Crystal; System; Method; Remark; Isotropic hyperfine coupling to arsenic-75 [MHz]; ⁷⁵As anisotropic hyperfine constant b (A∥ = a + 2b) [MHz]
gallium arsenide; gold substitutional on gallium, charge +1, spin 3/2, about C3v symmetry, nucleus: As with 3 Ga at 2.46 to 2.47 Å and 1 Au at 2.53 Å, 2.53 Å from the atom with the most spin; DD-PBE0 on HSE06 geometries; "the ground state is unsure; the isotropic part lacks core polarization"; 34.6; 30.6